DFT results

Cu1 Ga4 La2 Pd3 [P-4m2, no. 115], -1.6% [100] uniaxial strain by PET-OMAD-S (machine-learned potential) → mean atomic volume 18.8 A^3/atom
Ba5SSe4 [Immm] by r²SCAN → formation energy from the elements -2.39 eV per atom
potassium aluminate [P6_3/mmc, no. 194] by r²SCAN → crystallographic density Dx 3.655 g/cm³, average distance from each atom to its closest neighbor 2.125 Å, cell parameter a 2.933 Å, cell length c 11.96 Å, ⟨d⟩ from the Al site to its 6 NNs 1.958 Å
Ba2 Bi1 La1 O6 [C2/m, no. 12] by SOGGA → formation energy from the elements -2.45 eV per atom
C3 P2 V5 [R-3m, no. 166] by r²SCAN → calculated band gap 0.00 eV
Mn1 O3 Pt1 [R-3, no. 148] by MS-PBEl → maximum atom-resolved spin moment 4.403 Bohr magnetons
Ti6O [P-31m] by LDA (remark: doubtful: it includes the strain energy of another functional's geometry) → formation energy from the elements -0.97 eV per atom
Be1 Mg1 Mn2 Te4 [Cm, no. 8], +1.5% [010] uniaxial strain by GW (G0W0@r2SCAN) → calculated band gap 3.05 eV